First-principles data

We ran GGA-PBE on MnZn$_4$S$_5$ (P3m1) (-1.6% isotropic strain within the (11-20) plane) (remark: doubtful: the gap is so narrow that the bands may be inverted) and found that its conduction-band effective mass is 2.31 mₑ.
We ran PBE+D3(BJ) on Ga$_5$Al$_3$Se$_6$S$_2$ (P3m1) (+2% isotropic strain within the (0001) plane) and found that its conduction-band effective mass is 0.17 mₑ.
We ran LDA on a two-dimensional structure of Sb$_2$Se$_2$Te (under an in-plane biaxial strain of +0.8%) and found that its conduction-band effective mass is 0.10 mₑ.
We ran PBE+D3(BJ) on kesterite-type MgCu$_2$SnS$_4$ (under uniaxial strain of +0.75% in the [001] direction) and found that its conduction-band effective mass is 0.13 mₑ.
When Sc$_2$GaAlS$_6$ (R3) is calculated with GGA-PBE, the conduction-band effective mass is 1.19 mₑ.
When berlinite AlPO4 (P3121) (+2.4% shear strain between [1-100] and [11-20]) is calculated with GGA-PBE, the conduction-band effective mass is 0.52 mₑ.
When CuGaSiO₄ (I2₁2₁2₁, No. 24) (external pressure of 3 GPa) is calculated with GGA-PBEsol, the conduction-band effective mass is 0.54 mₑ.
We ran GGA-PBE on ordered Cd$_{0.5}$Zn$_{0.5}$S (P3m1) (-1.2% isotropic strain within the (10-10) plane) and found that its conduction-band effective mass is 0.15 mₑ.
When InB$_3$N$_3$P (Pmm2) is calculated with r2SCAN+D3(BJ) (remark: doubtful), the conduction-band effective mass is 0.59 mₑ.
When YSc$_4$In$_3$N$_8$ (Pm) is calculated with revPBE, the conduction-band effective mass is 0.40 mₑ.
When HfSiC$_2$ (P3m1) is calculated with GGA-PBEsol, the conduction-band effective mass is 0.65 mₑ.
We ran PBEsol+U on Mg2SSe (R3m) and found that its conduction-band effective mass is 0.22 mₑ.